Simulation summary

With DD-RSH-CAM, we obtain for Pd on C's site in 3C-SiC (F-43m) a zero phonon line (hole capture at charge +1) of 1.83 eV, a relaxation energy (hole capture at charge +1) of 0.48 eV, a mean phonon energy (hole capture at charge +1) of 59 meV, a classical barrier to nonradiative capture (hole capture at charge +1) of 0.94 eV, an emission peak if radiative (hole capture at charge +1) of 1.35 eV and an emission width at 300 K (hole capture at charge +1) of 0.44 eV.
With scalar-relativistic r²SCAN, we obtain for an isolated neutral V–Pt atom pair (lowest-energy spin-unrestricted solution found) a net number of unpaired spins (0.7 Å apart) of 3, a net number of unpaired spins (0.8 Å apart) of 3, a net number of unpaired spins (0.9 Å apart) of 3, a net number of unpaired spins (1 Å apart) of 3, a net number of unpaired spins (1.1 Å apart) of 3 and a net number of unpaired spins (1.2 Å apart) of 3.
Calculations on atomic O adsorbed on Si-terminated C54-TiSi2(111) with RPBE//rev-vdW-DF2 (remark: the same calculation in rev-vdW-DF2 missed its lab check) yield a formation energy (against H2O(g) and H2(g)) of -0.74 eV.
With r²SCAN on r²SCAN+rVV10 geometries, we obtain for an interstitial O at the 180° domain wall on (010) in polar orthorhombic (Pca21) HfO2 (defect of charge -2 at (0, 0, 0.5) in paraelectric parent coordinates, one per 53 Å² of wall, tetragonal pattern unreversed, polar layers unshifted) (remark: not checked against measurements; the defect partly reverses its neighbours; the defect changes its form as the wall passes; a layer can be half reversed, so the wall's places are only nominal; the extra O can hold its layer partly reversed; the wall slides freely from some places; uncorrected for its images' field, which can attract the wall) a binding energy to the wall (positive if they attract) of 0.131 eV.
Calculations on the Σ27 (552)[1-10] symmetric tilt grain boundary in bcc Nb with DFT-r2SCAN (remark: this method missed its lab check) yield a grain boundary energy of 1.224 J/m² and an excess volume per area of 0.13 Å.
With PBE0-D3(BJ)//ωB97X-D3(BJ), we obtain for the gas-phase ion-pair formation e⁻ + Hf(OiPr) → Hf⁺ + OiPr⁻ + e⁻ (remark: not checked against measurements; an atom's spin-orbit lowering may be too small) a thermochemical threshold energy at 0 K of 10.13 eV.
With r²SCAN + T-matrix and Boltzmann transport, we obtain for interstitial H in diamond-cubic Ge (Fd-3m) (charge -1, no free-carrier scattering, 1e20 defects/cm³) (remark: this method missed its lab check on dopants that give free carriers) a reduction of the lattice thermal conductivity at 300 K of 27 % and an added thermal resistivity at 300 K of 6.0 m K/kW.
With DFT-r2SCAN, we obtain for a Zn atom (bonded to 5 O; 3.93 Å from the defect) at interstitial H (charge +1; as a hydroxyl; nearest metals Zn at 2.2 Å, In at 2.6 Å, Ga at 2.7 Å, In at 2.8 Å and Ga at 2.9 Å) in non-crystalline InGaZnO4 (remark: such values missed their lab check; a learned potential made the glass) a quadrupole coupling C_Q of ⁶⁷Zn of 18.6 MHz and a field-gradient asymmetry η of 0.44.
Calculations on an O atom (bonded to 1 In, 1 Ga and 2 Zn; 2.41 Å from the defect) at interstitial H (charge -1; as H on metal; nearest metals Ga at 1.7 Å, In at 1.9 Å, Zn at 2.2 Å, Ga at 3.0 Å and In at 3.4 Å) in amorphous In-Ga-Zn-O (In:Ga:Zn = 3:1:2) with HSE06 on r²SCAN geometries (remark: such values missed their lab check; a learned potential made the glass; the structure isn't a minimum in HSE06; usually not the lowest form at this charge; the sign means little, as η is near 1) yield a quadrupole coupling C_Q of ¹⁷O of -2.45 MHz.
With r²SCAN on r²SCAN+rVV10 geometries, we obtain for a B atom (bonded to 3 Cl, and to O of the surface) of intact adsorbed BCl3 on amorphous SiO2 bearing 4.1 OH groups per square nanometer (0.69 nm⁻² coverage) (remark: one small patch, and a learned potential made the glass; the surface is metastable, as it has a lower form) a Bader charge of B (ground state) of 2.13 e, a Bader charge of B (with the core hole, counting its charge) of 0.90 e and an adsorbate's gain of Bader electrons with the core hole (which overstates the charge transfer) of 0.36.
With optB88-vdW//rev-vdW-DF2, we obtain for ZnF* + H* → Zn* + HF* on the Rh(111) surface (remark: the same calculation in rev-vdW-DF2 missed its lab check; the saddle is only one stage's, and another may be higher; DFT didn't follow the whole path) an activation barrier from the separately adsorbed reactants of 0.91 eV.
Calculations on Ir_Pd in a penta-PdSe2 single layer without substrate with rev-vdW-DF2 (remark: not checked against measurements) yield a formation energy when neutral (from fcc Ir and fcc Pd) of 1.46 eV.
Calculations on interstitial N in Ni5Al3 (Cmmm) (with the a axis shorter than b) with r²SCAN + defect scattering theory (remark: not checked against measurements) yield a residual resistivity in the dilute limit (averaged over directions) of 27.2 μΩ cm per at.%, a residual resistivity in the dilute limit (along a) of 18.9 μΩ cm per at.%, a residual resistivity in the dilute limit (along b) of 41.3 μΩ cm per at.% and a residual resistivity in the dilute limit (along c) of 21.4 μΩ cm per at.%.
With DFT-r2SCAN, we obtain for a Ga atom (bonded to 6 O; 2.32 Å from the defect) at an O vacancy holding two H (charge +2; as one H on metal and a hydroxyl; the missing O was bonded to 4 In; nearest metals In at 2.0 Å, In at 2.3 Å, In at 2.4 Å, In at 2.7 Å and In at 3.6 Å) in amorphous In-Ga-Zn oxide (In:Ga:Zn = 2:1:1) (remark: not checked against measurements; a learned potential made the glass; without the cell's charged background, about 0.2 eV higher per unit of positive charge; with the core hole its sign may differ) an initial-state Ga 1s binding-energy shift (relative to its element's mean in the defect-free film) of 0.19 eV and an initial-state Ga 1s binding-energy shift (relative to the same atom without the defect) of 0.31 eV.
Calculations on an ordered monolayer of the carboxylic acid C5H10O2 (R-COOH → RCOO* + H*, R = butyl, H* on a surface anion) on adsorbate-free α-Al2O3(0001) (1-molecule cell, 5.11 molecules/nm²) with optB88-vdW on rev-vdW-DF2 geometries (remark: this kind of calculation missed its lab check; such changes were mostly too negative) yield a change in work function on coating (the step in the vacuum level, with no band bending) of -0.35 eV.
Calculations on gaseous Al(C2H5)2(acac) (10 Pa in 100 Pa of N2, acac: acetylacetonate) with unimolecular rate theory on PBE0-D3(BJ) (remark: the same calculation in ωB97M-V missed its lab check on main-group rates) yield a log10 of the total one-step unimolecular decomposition rate in s⁻¹ (100 °C) of -17.5, a log10 of the total one-step unimolecular decomposition rate in s⁻¹ (200 °C) of -11.0, a log10 of the total one-step unimolecular decomposition rate in s⁻¹ (300 °C) of -6.4, a log10 of the total one-step unimolecular decomposition rate in s⁻¹ (400 °C) of -2.6 and a temperature at which the total one-step unimolecular decomposition rate reaches 0.01 s⁻¹ of 420 °C.
Calculations on the Hf_Ge defect in alpha-germanium monoselenide with DD-RSH-CAM (remark: a less sure level) yield a zero phonon line (hole capture at charge +1) of 0.79 eV, a relaxation energy (hole capture at charge +1) of 0.18 eV, a mean phonon energy (hole capture at charge +1) of 20 meV, a classical barrier to nonradiative capture (hole capture at charge +1) of 0.52 eV, an emission peak if radiative (hole capture at charge +1) of 0.61 eV and an emission width at 300 K (hole capture at charge +1) of 0.23 eV.
Calculations on solid Ag(C10H22O5)(hfac) (C10H22O5 has SMILES COCCOCCOCCOCCOC) (molecular solid, space group: P21/c, formula units per primitive cell: 4) with r²SCAN+rVV10//rev-vdW-DF2 (remark: the same calculation in rev-vdW-DF2 missed its lab check on differences between like compounds) yield a static sublimation energy (no vibrations) of 176.8 kJ/mol and a sublimation enthalpy at 298 K (estimated as the static energy minus 2RT) of 171.9 kJ/mol.
With DFT (LDA), we obtain for tetragonal (P42/nmc) ZrO2 with In on 6.25% of the cation sites and Ta on 6.25% of the cation sites (stress-free, one quasi-random Zr28In2Ta2O64 cell) (remark: not checked against measurements) a mean optical permittivity of 5.58.
Calculations on Ru in place of one Si atom in the top plane of the Si-terminated tetragonal MoSi2(112) surface (Ru relaxes off the site) with rev-vdW-DF2 yield a height of Ru above the clean surface's top atoms of -0.39 Å, a displacement of Ru from the lattice site of 1.18 Å, a distance from Ru to the nearest Si of 2.26 Å, a distance from Ru to the nearest Mo of 2.61 Å, a Bader charge of Ru of -1.03 e and a largest displacement of a host atom of 0.67 Å.
Calculations on the reaction Al(CH3CH(CH2)CH3)(Cp)* → Al(CH3CH(CH2)CH3)* + (Cp)* on Al-terminated Al3Ta(110) with harmonic transition-state theory on rev-vdW-DF2 (remark: this method missed its lab check on barriers) yield a log10 of the forward rate constant in s⁻¹ (200 °C) of 6.8, a log10 of the forward rate constant in s⁻¹ (300 °C) of 7.8, a log10 of the forward rate constant in s⁻¹ (400 °C) of 8.6 and a log10 of the backward rate constant in s⁻¹ (300 °C, per site at unit coverages) of 7.9.
With ωB97X-D3(BJ), we obtain for an intermediate in the gas-phase ligand-exchange reaction MoOCl3 + AlH(CH3)2 → MoH(O)Cl2 + Al(CH3)2Cl (doublet, with both the old and the new bonds) an entropy at 298 K and 1 bar relative to the separated reactants of -186.4 J/(mol K), a Mo-Al distance (additional bond between the two reactants) of 2.97 Å, a Mo-Al Mayer bond order (additional bond between the two reactants) of 0.23, a total Hirshfeld charge on the first reactant's atoms of -0.05 e and a net spin population on the first reactant's atoms of 0.98.
Calculations on gaseous Sb(vinyl) (name: vinylantimony) with ωB97X-D3(BJ) yield a Sb-C distance (center to ligand) of 2.108 Å.
Calculations on the Cu_i defect in trigonal Al3Cu2 (P-3m1, #164) with r²SCAN + dilute-defect thermodynamics (remark: not checked against measurements) yield an effective formation energy at low temperature (stoichiometric crystal) of 0.40 eV.